Computed values

Fe3Mo in Pm-3n, on the lattice of CrFe3
functional: DFT (r2SCAN)
remark: doubtful
K0: 243 GPa

ordered In₀.₈Ga₀.₂N in #87
functional: MACE-MPA-0 (machine-learned potential)
K0: 175 GPa

Ni₅TlAs (nickel thallium arsenide) in #123
functional: PET-OMat-S (machine-learned potential)
K0: 149 GPa

cadmium hafnate in #148, cell parameters taken from CaHfO₃
functional: DFT (r2SCAN)
K0: 143 GPa

HfWSe₄ (hafnium tungsten selenide) in #10
functional: r²SCAN+rVV10
K0: 40 GPa

Sc₂SSeTe in #6
functional: PET-OMat-S+D3(BJ) (machine-learned potential)
K0: 36 GPa

Fe-Zn compound FeZn₂ in #62
functional: MACE-MPA-0 (machine-learned potential)
K0: 111 GPa

Cs3RbI4 in Im-3m
functional: DFT-PBEsol
K0: 13 GPa

InGaAl5N7 in R3m
functional: DFT (r2SCAN)
K0: 195 GPa

Ru2NiGeSi2 in P4/mmm
functional: DFT (r2SCAN)
K0: 238 GPa

Ta-Cu-Al compound TaCu₃Al₂ in #194
functional: DFT-PBEsol
K0: 158 GPa

Ta-Au compound Ta₅Au in #12
functional: EAM (force field)
remark: doubtful: it relaxed to a cell whose proportions differ from the given one's by over 8%
K0: 171 GPa

CsLiHgTe₂ (cesium lithium mercury telluride) in #119
functional: DFT (LDA)
K0: 25 GPa

Sr-Pt-Zn compound Sr₂PtZn in #11
functional: PET-OMat-S (machine-learned potential)
K0: 32 GPa

tin disulfide in #227
functional: DFT (r2SCAN)
K0: 45 GPa
lab value: SnS2 (P-3m1): bulk modulus 27.9 GPa

Ti2AlO in P63/mmc
functional: MACE-MPA-0 (machine-learned potential)
K0: 167 GPa